Calculated properties

bare (111)-oriented iridium surface, surface Ir atom (bonded to H and 9 Ir, and to Si of the adsorbate; 0.2 Å above the adsorbate-free surface's top heavy atom; one of 3 alike) beside reacted SiH3(NMe2) (split into C2H6NSi (on Ir) and 3 × H (on Ir)), θ = 0.98 nm⁻² | r2SCAN ΔSCF on r2SCAN+rVV10 geometries (remark: its lab check passed, but had no case like this; other products may be lower) | binding energy of the Ir 4f7/2 photoemission line (zero at the Fermi level, calibrated using one measured line): 60.79 eV | iridium 4f7/2 core-electron binding energy shift (ΔCEBE) from the same level in the substrate: -0.02 eV | initial-state term of ΔE_B(Ir 4f7/2) relative to the substrate line: -0.31 eV | core-hole screening contribution to the Ir 4f7/2 BE shift relative to the substrate signal: 0.29 eV